First-principles data

Calculations on Mn2RuC6N6 (P-31m) with HSE06 yield a theoretical largest spacing between adjacent energy levels near the Fermi level of 4.606 eV, a theoretical ε(lowest unoccupied) − ε(highest occupied) of 4.606 eV and a max. atomic spin moment ms of 4.494 Bohr magnetons.
With HSEsol, we obtain for a (100)-oriented HfSbTe surface (Immm) (3.8-Å-thick slab) a theoretical band-gap energy of 0.58 eV.